4H-SiC in P63mc, Al on Si's site next to B on Si's site, in its lowest form at each charge
functional: DFT-r2SCAN
remark: not checked against measurements
V_rel (q = 0): -1.1 Å^3
biaxial strain coefficient of the formation energy, (001) plane, tensile strain positive, charge state q = 0: 45 meV/%
lowest slope of formation energy vs. tensile strain among defect orientations, uniaxial stress along [100], charge 0: -16 meV/%
strain derivative of the defect formation energy for uniaxial stress along [100] (tensile strain positive), charge state 0, maximum over defect orientations: 35 meV/%